Q: What does r2SCAN meta-GGA give for the (10-10) surface of Au3InMg4 [R-3m, no. 166] (thickness t = 4.1 Å)?
A: The work function φ is 3.6 eV.

Q: What does WC give for the (100) surface of Ge3LaOs [I4mm, no. 107] (thickness t = 8.8 Å)?
A: The work function φ is 4.1 eV.

Task: estimate the r2SCAN meta-GGA result for the (100) surface of AgIn [P21/m, no. 11] (thickness t = 13.0 Å).
Answer: work function φ 4.0 eV

Task: estimate the GAM result for the (11-20) surface of NNi3 [P6322, no. 182] (thickness t = 6.8 Å).
Answer: work function φ 4.4 eV